Computed values

Q: What does r2SCAN+rVV10 give for AgCl6Sn2Tl (P1)?
A: The hole mass (at 18° from c) is 1.1 m_e, the hole mass (at 15° from [1−10]) is 1.6 m_e and the hole mass (at 9° from [11−1]) is 4.7 m_e.

Task: estimate the r2SCAN+U result for CaO12Sr3V4 (Cm).
Answer: hole mass (along b) 2.5 m_e, hole mass (at 19° from c) 4.5 m_e and hole mass (at 19° from the normal to the bc plane) 44 m_e

Task: estimate the r2SCAN+U result for FeO3V (P21/c).
Answer: hole mass (at 16° from [10−1]) 22 m_e, hole mass (along b) 22 m_e and hole mass (at 8° from [101]) 49 m_e

Q: What does r2SCAN+rVV10 give for Ca2Cl6GaNa (R3)?
A: The hole mass (in the ab plane) is 7.8 m_e and the hole mass (along c) is 3.2 m_e.

Task: estimate the r2SCAN meta-GGA result for BKO8S2 (P4/ncc).
Answer: hole mass (in the ab plane) 7.0 m_e and hole mass (along c) 32 m_e

Task: estimate the r2SCAN meta-GGA result for AgO8RbSe2 (C2/m).
Answer: hole mass (along b) 1.6 m_e and hole mass (at 11° from the normal to the bc plane) 32 m_e

Q: What does r2SCAN+rVV10 give for C10H15LiO2S (P-1)?
A: The hole mass (at 7° from b) is 24 m_e and the hole mass (at 22° from [111]) is 43 m_e.

Q: What does r2SCAN meta-GGA give for Cs2NpO6Tl3 (C2/m)?
A: The hole mass (along b) is 0.81 m_e, the hole mass (at 3° from c) is 1.7 m_e and the hole mass (at 3° from the normal to the bc plane) is 3.4 m_e.

Q: What does r2SCAN meta-GGA give for CuLuO2 (P63/mmc)?
A: The hole mass (in the ab plane) is 2.5 m_e and the hole mass (along c) is 11 m_e.

Task: estimate the r2SCAN+rVV10 result for Cl5FTl2Zr (I4mm).
Answer: hole mass (in the ab plane) 1.2 m_e and hole mass (along c) 0.69 m_e

Q: What does r2SCAN meta-GGA give for Mg2ZrSnO6 (R3)?
A: The hole mass (in the ab plane) is 5.8 m_e and the hole mass (along c) is 4.6 m_e.

Task: estimate the r2SCAN+rVV10 result for Br2Cl6OsTl3 (C2/m).
Answer: hole mass (at 31° from [101]) 1.7 m_e, hole mass (along b) 2.3 m_e and hole mass (at 20° from [10−1]) 7.8 m_e

Q: What does r2SCAN+rVV10 give for C4H6AuClN2 (P-1)?
A: The hole mass (at 2° from [10−1]) is 0.53 m_e, the hole mass (at 10° from the normal to the ac plane) is 7.8 m_e and the hole mass (at 11° from [111]) is 17 m_e.

Task: estimate the r2SCAN+rVV10 result for RbHoSnBr6 (P312).
Answer: hole mass (in the ab plane) 5.0 m_e and hole mass (along c) 5.3 m_e

Task: estimate the r2SCAN meta-GGA result for C2Ca (C2/m).
Answer: hole mass (at 3° from the normal to the bc plane) 1.9 m_e, hole mass (along b) 2.4 m_e and hole mass (at 3° from c) 5.1 m_e

Q: What does r2SCAN meta-GGA give for O12S3Sb2 (R-3)?
A: The hole mass (in the ab plane) is 6.3 m_e and the hole mass (along c) is 4.9 m_e.